Simulation summary

Q: What does PET-OMAD-S (machine-learned potential) give for zinc-blende CuBr (uniaxial [111] strain of +1%)?
A: The lowest ω_opt(Γ) (< 0 if imaginary) is 140.3 cm-1.

Task: estimate the MACE-MPA-0 (machine-learned potential) result for BaSrNbPbO6 (space group Pmmm).
Answer: lowest ω_opt(Γ) (< 0 if imaginary) -220.6 cm-1

Task: estimate the SevenNet-0+D3(BJ) (machine-learned potential) result for BiIn2SbTe6 (space group R3m).
Answer: lowest ω_opt(Γ) (< 0 if imaginary) 14.45 cm-1

Task: estimate the PET-OMAD-S (machine-learned potential) result for RhCu5Al2 (space group R-3m).
Answer: lowest ω_opt(Γ) (< 0 if imaginary) 74.06 cm-1